Simulation summary

According to r2SCAN, an In atom (bonded to 6 O; 3.66 Å from the defect) at interstitial H (charge -1; as a hydroxyl; nearest metals Ga at 2.4 Å, In at 2.6 Å, Ga at 2.7 Å, Ga at 2.9 Å and Ga at 2.9 Å) in a-InGaO (In:Ga = 1:5) (remark: not checked against measurements; a learned potential made the glass; metals trap two of the electrons, and in HSE06 such forms are almost never as stable as charge +1; without the cell's charged background, about 0.2 eV higher per unit of positive charge; with the core hole its sign may differ) has an initial-state In 1s core-level binding energy shift relative to the In average in the defect-free film of -0.54 eV and a change in the atom's initial-state In 1s binding energy on introducing the defect of 0.03 eV. According to r2SCAN, an In atom (bonded to 6 O; 3.23 Å from the defect) at an O vacancy holding one H (charge +1; as H on metal; the missing O was bonded to 2 In and 1 Ga; nearest metals Ga at 1.9 Å, In at 2.1 Å, In at 2.4 Å, Ga at 3.0 Å and In at 3.1 Å) in amorphous In-Ga oxide (In:Ga = 2:1) (remark: not checked against measurements; a learned potential made the glass; without the cell's charged background, about 0.2 eV higher per unit of positive charge; with the core hole its sign may differ) has an initial-state In 1s core-level binding energy shift relative to the In average in the defect-free film of 0.03 eV and a change in the atom's initial-state In 1s binding energy on introducing the defect of 0.03 eV. According to r2SCAN, an In atom (bonded to 5 O; 3.37 Å from the defect) at interstitial H (charge +1; as a hydroxyl; nearest metals In at 2.6 Å, In at 2.6 Å, In at 2.6 Å, In at 2.8 Å and In at 3.4 Å) in a-InZnO (In:Zn = 5:1) (remark: not checked against measurements; a learned potential made the glass; without the cell's charged background, about 0.2 eV higher per unit of positive charge; with the core hole its sign may differ) has an initial-state In 1s core-level binding energy shift relative to the In average in the defect-free film of 0.04 eV and a change in the atom's initial-state In 1s binding energy on introducing the defect of 0.09 eV. At the r2SCAN level, an In atom (with a share of the trapped electrons; neighbours O at 2.09, 2.10 and 2.15 Å; nearest metal In at 2.88 Å; 1.86 Å from the defect) at an O vacancy with one H 2.8 Å away (charge -1; as H on metal; the missing O was bonded to 3 In; the metals nearest to the vacant site are In at 1.9 Å, In at 2.0 Å, In at 2.5 Å, In at 3.1 Å and In at 3.2 Å) in amorphous phase of In-Ga-Zn-O with 4:2:3 cation stoichiometry (remark: not checked against measurements; a learned potential made the glass; metals trap two of the electrons, and in HSE06 such forms are almost never as stable as charge +1; without the cell's charged background, about 0.2 eV higher per unit of positive charge; with the core hole its sign may differ) shows an initial-state In 1s core-level binding energy shift relative to the In average in the defect-free film of 0.20 eV and a change in the atom's initial-state In 1s binding energy on introducing the defect of 0.70 eV. According to r2SCAN, an In atom (bonded to 6 O; 3.19 Å from the defect) at interstitial H (charge -1; as a hydroxyl; nearest metals Zn at 2.5 Å, Ga at 2.7 Å, In at 2.7 Å, Zn at 2.7 Å and In at 2.9 Å) in amorphous phase of In-Ga-Zn-O with 3:1:1 cation stoichiometry (remark: not checked against measurements; a learned potential made the glass; it may ionize in a larger cell; metals trap two of the electrons, and in HSE06 such forms are almost never as stable as charge +1; without the cell's charged background, about 0.2 eV higher per unit of positive charge; with the core hole its sign may differ) has an initial-state In 1s core-level binding energy shift relative to the In average in the defect-free film of 0.20 eV and a change in the atom's initial-state In 1s binding energy on introducing the defect of 0.51 eV. According to r2SCAN, an In atom (bonded to 6 O; 3.73 Å from the defect) at an O vacancy (charge 0; the missing O was bonded to 2 In and 2 Ga; nearest metals Ga at 1.7 Å, In at 1.9 Å, Ga at 2.6 Å, In at 2.7 Å and Ga at 3.6 Å) in amorphous In-Ga-Zn oxide (In:Ga:Zn = 2:3:1) (remark: not checked against measurements; a learned potential made the glass; with the core hole its sign may differ) has an initial-state In 1s core-level binding energy shift relative to the In average in the defect-free film of 0.12 eV and a change in the atom's initial-state In 1s binding energy on introducing the defect of 0.01 eV. According to r2SCAN, an In atom (bonded to 6 O; 3.79 Å from the defect) at an O vacancy holding one H (charge -1; as H on metal; the missing O was bonded to 1 In, 1 Ga and 1 Zn; nearest metals Zn at 1.7 Å, Ga at 1.7 Å, In at 2.3 Å, In at 2.8 Å and Zn at 3.2 Å) in amorphous In-Ga-Zn oxide (In:Ga:Zn = 2:1:3) (remark: not checked against measurements; a learned potential made the glass; it may ionize in a larger cell; metals trap two of the electrons, and in HSE06 such forms are almost never as stable as charge +1; without the cell's charged background, about 0.2 eV higher per unit of positive charge; with the core hole its sign may differ) has an initial-state In 1s core-level binding energy shift relative to the In average in the defect-free film of 0.02 eV and a change in the atom's initial-state In 1s binding energy on introducing the defect of -0.06 eV. At the r2SCAN level, an In atom (bonded to 5 O; 3.80 Å from the defect) at interstitial H (charge -1; as H on metal; nearest metals Ga at 1.5 Å, Ga at 2.8 Å, Ga at 3.0 Å, Ga at 3.3 Å and In at 3.4 Å) in a-InGaO (In:Ga = 1:2) (remark: not checked against measurements; a learned potential made the glass; usually not the lowest form at this charge; without the cell's charged background, about 0.2 eV higher per unit of positive charge; with the core hole its sign may differ) shows an initial-state In 1s core-level binding energy shift relative to the In average in the defect-free film of 0.03 eV and a change in the atom's initial-state In 1s binding energy on introducing the defect of -0.10 eV.